Computed values

At the r2SCAN meta-GGA level, MoIr₂Al (P4/mmm, #123) (on the lattice of MoNi2Al) shows a calculated band-gap energy of 0.0 eV. At the BEEF-vdW level, MgCd2ZnTe4 (R3m) shows a conduction-band effective mass of 0.09 m_e. According to SevenNet-0 (machine-learned potential), CaCu₂P₄ (I4/mmm, #139) has a lowest Γ-point phonon frequency excluding acoustic modes (imaginary reported as negative) of -33.54 cm^-1. According to DFT (PBEsol), NaRhSSe (R3m, #160) has a lowest Γ-point phonon frequency excluding acoustic modes (imaginary reported as negative) of 116.2 cm^-1.